Formula  Symmetry  System  Method  Remark  Result
Al7BN8  Cm  Si_i, ordered alloy, under the most favorable growth conditions for the defect, Δμ_Si = 0 eV relative to the elemental phase  r2SCAN with HSE06 band edges  a lower state may be missing; the guest may have taken a host atom's site; an unsure finite-size correction; not checked against measurements  defect formation energy at the valence band maximum (q = +4) -7.21 eV
GaAl3P4  P-43m  Hf_Al, ordered alloy, at the chemical-potential limit that minimizes the defect formation energy, μ_Hf = -1.82 eV and μ_Al = -0.44 eV referenced to the elements  r2SCAN with HSE06 band edges + a polaron self-interaction correction  not checked against measurements  defect formation energy at the valence band maximum (q = 0) 2.66 eV
Si2CN4 (silicon carbodiimide nitride)  Aea2  In_C, chemical potentials referenced to the elemental phases  hybrid DFT (HSE06)  not checked against measurements  defect formation energy at the valence band maximum (q = -2) 11.55 eV; defect formation energy at the valence band maximum (q = -3) 16.07 eV
WO3  P21/c  interstitial Au, in the growth that favours it most, with chemical potentials relative to the elements of 0 eV for Au  r2SCAN with HSE06 band edges  a lower state may be missing; not checked against measurements  defect formation energy at the valence band maximum (q = +4) -4.35 eV; defect formation energy at the valence band maximum (q = +3) -3.64 eV; defect formation energy at the valence band maximum (q = +1) 0.01 eV
cubic scandium(III) oxide  Ia-3  W_i, chemical potentials referenced to the elemental phases  hybrid DFT (HSE06)  a lower state may be missing; a hybrid suits this metal reservoir poorly; not checked against measurements  defect formation energy at the valence band maximum (q = +1) 2.45 eV; defect formation energy at the valence band maximum (q = 0) 6.84 eV
InAl3P4  P-43m  Sb on In's site, an ordered alloy, in the growth that favours it most, with chemical potentials relative to the elements of 0 eV for Sb and -0.76 eV for In  r2SCAN with HSE06 band edges  the defect may not keep this charge in a larger cell; not checked against measurements  defect formation energy at the valence band maximum (q = -2) 7.04 eV
Al4Sb3As  P-43m  O on Sb's site, an ordered alloy, in the growth that favours it most, with chemical potentials relative to the elements of -5.61 eV for O and -0.48 eV for Sb  r2SCAN+rVV10 with HSE06 band edges  the defect may not keep this charge in a larger cell; not checked against measurements  defect formation energy at the valence band maximum (q = -2) 6.08 eV
ordered inverse spinel dizinc stannate  P4122  Y_Sn, growth conditions Δμ_Y = 0 eV and Δμ_Sn = 0 eV, measured from the elemental solids or gases  r2SCAN with HSE06 band edges + a polaron self-interaction correction  not checked against measurements  defect formation energy at the valence band maximum (q = 0) -2.05 eV
ZnInGaO4 (IGZO)  R3m  Pb_In, chemical potentials referenced to the elemental phases  hybrid DFT (HSE06)  not checked against measurements  defect formation energy at the valence band maximum (q = +1) 0.15 eV
1T-hafnium(IV) sulfide  -  Ir_Hf, best-case growth conditions for incorporation, μ_Ir = -0.39 eV and μ_Hf = -4.21 eV with the elemental standard states as zero  r2SCAN+rVV10 with HSE06 band edges + a polaron self-interaction correction  not checked against measurements  defect formation energy at the valence band maximum (q = 0) 1.60 eV
rhombohedral barium titanium oxide  -  Bi_Ti, best-case growth conditions for incorporation, μ_Bi = -1.72 eV and μ_Ti = -8.81 eV with the elemental standard states as zero  r2SCAN with HSE06 band edges  not checked against measurements  defect formation energy at the valence band maximum (q = +1) -1.29 eV; defect formation energy at the valence band maximum (q = 0) 0.93 eV; defect formation energy at the valence band maximum (q = -1) 2.85 eV; defect formation energy at mid-gap 0.69 eV
c-indium sesquioxide  -  Sr_In, substitutional 8a site bonded to 6 O, mean bond length at the site 2.18 Å, chemical-potential limit that minimises the formation energy, μ_Sr − μ_Sr(elemental) = -5.3 eV, μ_In − μ_In(elemental) = -2.98 eV  r2SCAN with HSE06 band edges  not checked against measurements  defect formation energy at the valence band maximum (q = +1) 2.03 eV
ScAl7N8  Cm  Bi on Al's site, an ordered alloy, on the 2a site with 4 N neighbours at a mean 1.91 Å, in the growth that favours it most, with chemical potentials relative to the elements of 0 eV for Bi and -2.23 eV for Al  r2SCAN with HSE06 band edges  the host itself is unstable; the chemical potentials are unsure; an unsure finite-size correction; not checked against measurements  defect formation energy at the valence band maximum (q = -4) 24.68 eV
2H-molybdenum(IV) selenide  -  Ag_Mo, chemical potentials referenced to the elemental phases  hybrid DFT (HSE06)  not converged with the cell's size; a hybrid suits this metal reservoir poorly; not checked against measurements  defect formation energy at the valence band maximum (q = +1) 5.78 eV
zinc-blende GaP  F-43m  interstitial Mo, in the growth that favours it most, with chemical potentials relative to the elements of -0.47 eV for Mo  r2SCAN with HSE06 band edges  a lower state may be missing; an unsure finite-size correction; not checked against measurements  defect formation energy at the valence band maximum (q = +3) 2.77 eV
MgZnO2  Pmc21  P_i, ordered alloy, under the most favorable growth conditions for the defect, Δμ_P = -1.41 eV relative to the elemental phase  r2SCAN with HSE06 band edges  a lower state may be missing; the host itself is unstable; the chemical potentials are unsure; an unsure finite-size correction; not checked against measurements  defect formation energy at the valence band maximum (q = +4) -3.15 eV; defect formation energy at the valence band maximum (q = +3) -2.14 eV
HfZrO4  Cmmm  Ca on Hf's site, in the growth that favours it most, with chemical potentials relative to the elements of -5.74 eV for Ca and -9.21 eV for Hf  r2SCAN with HSE06 band edges + a polaron self-interaction correction  the host itself is unstable; the chemical potentials are unsure; not checked against measurements  defect formation energy at the valence band maximum (q = -1) 4.35 eV
ZrSiO4 (zirconium(IV) silicate)  I41/amd  Mn_Si, chemical potentials referenced to the elemental phases  hybrid DFT (HSE06)  a hybrid suits this metal reservoir poorly; not checked against measurements  defect formation energy at the valence band maximum (q = -2) 11.92 eV
LiNbO3-type lithium metatantalate  -  Ni_Ta, best-case growth conditions for incorporation, μ_Ni = -1.31 eV and μ_Ta = -8.51 eV with the elemental standard states as zero  r2SCAN with HSE06 band edges  not checked against measurements  defect formation energy at the valence band maximum (q = -3) 9.63 eV; defect formation energy at mid-gap 1.48 eV
rhombohedral bismuth triselenide  R-3m  Ta_Bi, best-case growth conditions for incorporation, μ_Ta = -1.35 eV and μ_Bi = 0 eV with the elemental standard states as zero  r2SCAN+rVV10 with HSE06 band edges  not checked against measurements  defect formation energy at the valence band maximum (q = +2) -0.46 eV; defect formation energy at mid-gap 0.35 eV
Mg3CdTe4  P-43m  Sb_Mg, ordered alloy, at the chemical-potential limit that minimizes the defect formation energy, μ_Sb = 0 eV and μ_Mg = -1.83 eV referenced to the elements  r2SCAN+rVV10 with HSE06 band edges  not checked against measurements  defect formation energy at the valence band maximum (q = +2) -0.32 eV; defect formation energy at the valence band maximum (q = +1) -0.04 eV; defect formation energy at the valence band maximum (q = 0) 1.69 eV; defect formation energy at the valence band maximum (q = -1) 3.97 eV; defect formation energy at the valence band maximum (q = -2) 6.86 eV; defect formation energy at the valence band maximum (q = -3) 9.95 eV
cubic zinc(II) sulfide  -  Na_i, under the most favourable growth conditions for the dopant, Δμ_Na = -1.02 eV relative to the elemental phase  r2SCAN with HSE06 band edges  a lower state may be missing; not checked against measurements  defect formation energy at the valence band maximum (q = +1) -0.36 eV; defect formation energy at mid-gap 1.33 eV
InSb (indium monoantimonide)  -  Nb_In, best-case growth conditions for incorporation, μ_Nb = -0.46 eV and μ_In = -0.12 eV with the elemental standard states as zero  r2SCAN+rVV10 with HSE06 band edges  an unsure finite-size correction; not checked against measurements  defect formation energy at the valence band maximum (q = 0) 2.23 eV; defect formation energy at the valence band maximum (q = -1) 3.25 eV; defect formation energy at mid-gap 2.23 eV
MgZnSe2  P-4m2  Ta on Zn's site, an ordered alloy, in the growth that favours it most, with chemical potentials relative to the elements of -0.11 eV for Ta and -0.21 eV for Zn  r2SCAN+rVV10 with HSE06 band edges  an unsure finite-size correction; not checked against measurements  defect formation energy at the valence band maximum (q = +3) -1.13 eV
rutile MgF2  P42/mnm  interstitial Pt, with the pure elements as reservoirs  hybrid DFT (HSE06)  a lower state may be missing; a hybrid suits this metal reservoir poorly; not checked against measurements  defect formation energy at the valence band maximum (q = 0) 7.21 eV; defect formation energy at the valence band maximum (q = -2) 22.28 eV
orthorhombic Sb2Se3  Pnma  Ca on Sb's site, on the 4c site with 6 Se neighbours at a mean 2.95 Å, in the growth that favours it most, with chemical potentials relative to the elements of -4.64 eV for Ca and -0.71 eV for Sb  r2SCAN+rVV10 with HSE06 band edges  not checked against measurements  defect formation energy at the valence band maximum (q = +1) 0.30 eV; defect formation energy at the valence band maximum (q = 0) 0.93 eV; defect formation energy at the valence band maximum (q = -1) 0.93 eV; defect formation energy at mid-gap 0.23 eV